When monoclinic LaSiO3 (P2_1/c, monoclinic) (nonmagnetic calculation) is calculated with DFT (r2SCAN), the volume is 17.7 Å³ per atom.

We ran DFT (r2SCAN) on Sn13Ge4 (Fd-3m) and found that its volume is 36.8 Å³ per atom.

When orthorhombic La2GeO4S (Pbcm, orthorhombic) is calculated with hybrid DFT (HSE06), the volume is 16.9 Å³ per atom.

When hexagonal Sc3TaC2NBr (P6_3mc, hexagonal) is calculated with DFT (r2SCAN), the volume is 13.9 Å³ per atom.

When K8HO3 (R-3m) is calculated with r2SCAN+rVV10, the volume is 35.9 Å³ per atom.

When orthorhombic LaYO2(CN2) (Pbam, orthorhombic) is calculated with r2SCAN+rVV10, the volume is 13.6 Å³ per atom.

We ran DFT (r2SCAN) on CsBa6Zr7O21 (P63/mmc) and found that its volume is 15.3 Å³ per atom.

We ran r2SCAN+rVV10 on monoclinic NaC4Bi2Se (P2/m, monoclinic) and found that its volume is 20.5 Å³ per atom.